First-principles data

Calculations on Fe1 Li1 O3 in Pnna with PBEsol (remark: not the ground state) yield a magnetization M of 0.60 μB per atom.
Calculations on Au_{Ru} in Ru12 W1 in Im-3 (1 of 24 replaced) with PBEsol yield a substitution energy E_sub of 0.54 eV.
Calculations on Ag5 Br2 F3 in C2/m with r2SCAN yield a cell parameter a of 12.57 Å, a unit-cell parameter b of 4.000 Å and a cell parameter along the c axis of 8.800 Å.
Calculations on Cu4 Si2 Ti3 in P-62m with r2SCAN yield a cell parameter a of 6.061 Å and a cell parameter along the c axis of 3.819 Å.
With PBEsol, we obtain for CdHg4Se3STe in C2221 a ΔEf of -0.25 eV/atom.
Calculations on the (10-10) surface of LaVN2 in P3121 (11.2 Å film) with r2SCAN (remark: doubtful: it includes the strain energy of another functional's geometry) yield a specific surface energy of 1.37 J/m^2.
Calculations on Pd5CuIn4 in P4/mmm with PBEsol yield a ΔEf of -0.46 eV/atom.
Calculations on a 2D form of Bi1 S3 Sb3 Te3 in Pm (thickness of 2 layers) with HSE06+D3 yield a cleaving energy of 0.22 J/m^2.